| Compound | Space group | System | experimental value | Method | Remark | Result |
|---|---|---|---|---|---|---|
| LiIrBi<sub>2</sub>O<sub>6</sub> | R3 | Sb on the Bi site (site 2 of 2), 1 in 6 | - | rMS-RPBEl | doubtful: it includes the strain energy of another functional's geometry | substitutional energy -0.17 eV |
| Ti<sub>3</sub>Ir<sub>2</sub>NiIn<sub>2</sub>Al | Amm2 | (010) slab, 19.0 Å film | - | PET-OMat-S (machine-learned potential) | - | surface formation energy 1.55 J/m² |
| Mo<sub>6</sub>CoRh | Pm-3 | - | - | SevenNet-0 (machine-learned potential) | - | bulk modulus 275 GPa |
| scheelite-type lutetium orthovanadate | I4<sub>1</sub>/a | Ge on the O site, 1 in 16 | - | SCAN | doubtful: differences from other cells or methods may come from unequal k-meshes, smearings or other settings | highest spin moment of any atom 1.735 μB |
| BaSrSO | I-4m2 | - | - | DFT-PBEsol | - | reciprocal of the direction-averaged inverse hole effective mass 0.662 m0; maximum phonon frequency at Γ (simulation cell) 366.6 1/cm |
| MgIrP | P31m | neutral O at an interstitial site, 27-atom cell | - | r2SCAN+rVV10 | - | DOS within ~0.4 eV of E<sub>F</sub> 0.232 states/eV per atom |
| InAl<sub>3</sub>P<sub>2</sub>As<sub>2</sub> | P-4m2 | Be on the Al site (next to 2 As and 2 P), 1 in 12 | - | DFT-r2SCAN | - | unit cell dimension a 3.970 angstrom; cell length c 11.44 angstrom; ⟨d<sub>NN</sub>⟩ (dopant site, 4-fold coordination) 2.267 angstrom; atomic volume change ΔΩ/Ω<sub>0</sub> -1.621 % |
| rhombohedral perovskite lanthanum aluminum oxide | - | - | band gap 5.6 eV (perovskite) | DFT-HSE06 | - | computed VBM–CBM gap 5.50 eV |
| Zr4Ru7Ge6 | Im-3m | Si substituting for Ge, 1 in 12 | - | DFT-PBEsol | - | DOS within ~0.4 eV of E<sub>F</sub> 0.589 states/eV per atom |
| Mn<sub>2</sub>FeB<sub>2</sub> | P4/mbm | (101) slab, 7.7 Å film | - | DFT-r2SCAN | - | DOS within ~0.2 eV of E<sub>F</sub> 0.502 states/eV per atom; DOS spin polarization near E<sub>F</sub> 7.64 %; highest spin moment of any atom 3.564 μB |
| MgZrRh | P4/nmm | (100) slab, 16.2 Å film | - | DFT (LDA) | doubtful: it includes the strain energy of another functional's geometry | surface formation energy 2.06 J/m² |
| CrSi2-type niobium digermanide | - | W on the Nb site, 1 in 9 | - | AM05 | doubtful: it includes the strain energy of another functional's geometry | substitutional energy 1.43 eV |